{"formula": "CeGeNi", "sg": "No. 194", "xc": "DFT-r2SCAN", "net magnetic moment μ [μ_B/atom]": 0.0}
{"formula": "Sr3Pd2Cu3", "sg": "Cmcm", "xc": "DFT-r2SCAN", "bandwidth of hyperbolic dispersion [eV]": 0.00, "average interband contribution to Im(ε) in the 800–2500 nm range": 26}